Calculated properties

Calculations on Ga2NP in P-6m2 with PET-OMat-S (machine-learned potential) (remark: doubtful: it includes the strain energy of another functional's geometry) yield a formation energy from the elements of 0.41 eV/atom. Calculations on Nb2FeB2 in Pmc21 with DFT (PBE) yield a formation energy from the elements of -0.61 eV/atom. With DFT (r2SCAN), we obtain for ordered Zn3P0.5As1.5 in R-3m a formation energy from the elements of -0.05 eV/atom. With LAK, we obtain for ordered Sn0.5Ge0.125Si0.375 in Pm (remark: doubtful: it includes the strain energy of another functional's geometry) a formation energy from the elements of 0.20 eV/atom. Calculations on WZrS4 in P-6m2 with MACE-MPA-0 (machine-learned potential) (remark: doubtful: it includes the strain energy of another functional's geometry) yield a formation energy from the elements of -0.97 eV/atom. With PBE+D3(BJ), we obtain for ordered W0.5Mo0.5Te2 in P21/m a formation energy from the elements of -0.17 eV/atom. Calculations on BiPTe in P3m1 with vdW-DF-cx yield a formation energy from the elements of 0.07 eV/atom. Calculations on PtAgCu3 in R3m with PW91 (remark: doubtful: it includes the strain energy of another functional's geometry) yield a formation energy from the elements of 0.00 eV/atom. Calculations on Ba2ZrSnO6 in P4/mmm with DFT (PBE) yield a formation energy from the elements of -2.75 eV/atom. With PET-OMat-S (machine-learned potential), we obtain for TaSbS8 in P422 a formation energy from the elements of -0.23 eV/atom. With MACE-MPA-0 (machine-learned potential), we obtain for an ultrathin sheet of ScNbSe6 (remark: doubtful) a formation energy from the elements of -0.84 eV/atom. With DFT (r2SCAN), we obtain for CuZnTlSb2 in Pmmm (remark: doubtful: it includes the strain energy of another functional's geometry) a formation energy from the elements of 0.18 eV/atom.